Computed values

Calculations on a surface Ni atom (bonded to 6 Si, and to Nb of the adsorbate; 1.3 Å below the adsorbate-free surface's top heavy atom; one of 2 alike) beside reacted NbCl5 (split into Cl3Nb (on Ni and Si), Cl (on Si) and Cl (on Ni and Si)) on clean (010) face of orthorhombic NiSi (Pnma, shortest axis b) (coverage 0.89 per nm²) with PBEsol ΔSCF on r2SCAN+rVV10 geometries (remark: its lab check passed, but had no case like this; the thin slab distorts; the surface is metastable, as it has a lower form; other products may be lower) yield a Ni 2p3/2 chemical shift referenced to the substrate's own Ni 2p3/2 line of -0.56 eV.